{"formula": "surface reaction MoO2Br2_ads → MoO2Br_ads + Br_ads on Mo(110) with 23.2 × 10¹⁴ cm⁻² of preadsorbed B", "case": "1.12 nm² cell", "xc": "harmonic transition-state theory on RPBE//rev-vdW-DF2", "remark": "the saddle has no imaginary mode on a rigid slab; may be too fast, as any rise to the separated fragments isn't counted", "log10 of the reactive uptake coefficient per gas-surface collision at T = 300 °C": -3.4}